## TiSiO4 (P2), -1.5% uniaxial strain along [001]
rigid-ion Morse (force field) results
elastic strain energy: 0.695 meV atom⁻¹
longitudinal stress in uniaxial tension (+) or compression (−): -0.904 GPa